Calculated properties

r²SCAN+rVV10 predicts that the band of the N-H stretch of NH bonded to three Ga (one mode per cell) at the reacting site before the step H* + H* → H2(g) (at two bonded surface atoms (Ga-H and N-H)) on otherwise clean GaN(10-10) (cell area 1.3 nm²) has a mean length of the bonds involved in the stretch of 1.021 Å and a Cartesian harmonic force constant k coupling the two atoms along their bond of 39.6 eV/Å².
DD-PBE0 on HSE06 geometries gives an Al vacancy defect in alpha-Al2O3 (space group R-3c, rhombohedral) (charge -2, spin 1/2, about C1 symmetry, nucleus: Al with 6 O at 1.86 to 1.94 Å, 1.89 Å from the atom with the most spin) an e²qQ/h of ²⁷Al of -3.75 MHz and an atomic spin population (Voronoi partitioning) of -0.005 electrons.
r²SCAN on HSE06 geometries predicts that a vacancy of C next to interstitial H in 3C-SiC (space group F-43m) (3C polytype, charge 0, spin 1/2, about C2v symmetry, nucleus: C with 4 Si at 1.87 to 1.89 Å, 1.87 Å from the atom with the most spin, mean of 4 alike) (remark: in a test radical the isotropic part was over 25% off the all-electron value) has a ¹³C isotropic hyperfine parameter a_iso of 9.24 MHz and a dipolar ¹³C hyperfine coupling constant T (A∥ = a_iso + 2T) of 2.11 MHz.
B3LYP-D4/C-PCM gives the second intermediate in the aqueous cleavage of the Si-H bond of SiF3-H by water (3 further explicit waters, in pure water, associative path; at this point: adduct) a r(Si–H_leaving) of 1.473 Å, a new Si–O bond length of 1.691 Å and a new bond–leaving group bond angle of 126 degrees.
PBEsol predicts that the band of the antisymmetric N-H stretch of weakly hydrogen-bonded NH2 bonded to Si (8 modes per cell) on α-cristobalite SiO2(101) surface with 4.9 NH2/nm² (cell area 1.6 nm²) (remark: such values missed their lab check in r2SCAN+rVV10; one of several forms of this termination) has an intensity-weighted harmonic frequency ΣI_iω_i/ΣI_i of 3503 cm-1.
DD-RSH-CAM predicts that In on the W site in 2H-WS2 (space group P63/mmc, hexagonal) has a d_NN(In–S) at q = 0 of 2.55 Å, an off-centre displacement of the In atom at charge 0 of 0.05 Å, a d_NN(In–S) at q = -1 of 2.53 Å and an off-centre displacement of the In atom at charge -1 of 0.05 Å.
r2SCAN gives an O atom (bonded to 1 In and 2 Ga; 2.76 Å from the defect) at interstitial H (charge -1; as H on metal; nearest metals In at 1.8 Å, Ga at 2.7 Å, Zn at 2.9 Å, Ga at 2.9 Å and In at 2.9 Å) in amorphous InGaZnO4 (cooled at 3 K/ps) (remark: not checked against measurements; a learned potential made the glass; usually not the lowest form at this charge; includes a lasting rearrangement of the glass; without the cell's charged background, about 0.2 eV higher per unit of positive charge; with the core hole its sign may differ) an initial-state O 1s core-level shift (CLS) from the mean O binding energy in the defect-free film of 0.36 eV and an initial-state O 1s core-level shift (CLS) from the same atom's binding energy in the pristine structure of -0.09 eV.
r²SCAN-D4/SMD//B3LYP-D4 predicts that the cleavage of the In–O bond by H2O2 (O–O bond retained) in water for the In(OH)F(H2O)-OIn(OH)2(H2O) cluster model of In2O3 (explicit solvation by 3 extra H2O, etchant conc. 1 M, alternate mechanism to the lowest found, via initial addition of the new ligand to the metal) (remark: this method missed its lab check; the metal has fewer neighbors than in many solids, so may react far more easily than its film; the metal may hold too few waters; ωB97M-V's barriers on metals are below measured ones; forms with a further bridge, which can be much lower, were left out) has an activation free energy at 25 °C (largest rise from the reactants or any earlier minimum) of 51.6 kJ mol⁻¹.
ωB97X-D3(BJ) predicts that gaseous Fe(CO)3(OH2)⁺ (quartet, cation of: aquatricarbonyliron) (remark: a ground state's spin is unsure) has a θ_max(C–Fe–O) of 112 degrees.
r²SCAN + T-matrix and Boltzmann transport predicts that vanadium on the Ga site in zinc blende GaP (space group F-43m, cubic) (charge state 0, 2 unpaired spins) (remark: this method missed its lab check; leaves out scattering by the defect's spin or reorientation) has a defect concentration n_d that lowers κ_L by 10% at 300 K of 1.6e+19 cm⁻³ and a defect concentration n_d that lowers κ_L by 50% at 300 K of 2.2e+20 cm⁻³.
r2SCAN predicts that a Ga atom (bonded to 4 O; 2.92 Å from the defect) at an O vacancy (charge 0; the missing O was bonded to 1 Ga and 2 Zn; nearest metals Ga at 1.5 Å, Zn at 1.6 Å, Zn at 2.6 Å, Ga at 2.9 Å and Zn at 3.7 Å) in In-Ga-Zn oxide (amorphous, 1:3:6 metal atomic ratio) (remark: not checked against measurements; a learned potential made the glass; includes a lasting rearrangement of the glass; with the core hole its sign may differ) has an initial-state Ga 1s core-level shift (CLS) from the mean Ga binding energy in the defect-free film of 0.10 eV and an initial-state Ga 1s core-level shift (CLS) from the same atom's binding energy in the pristine structure of -0.04 eV.
rev-vdW-DF2 gives Al(acac)(CH3) on the Rh(111) surface (acac: acetylacetonate) a largest C-O bond length inside the adsorbate of 1.40 Å.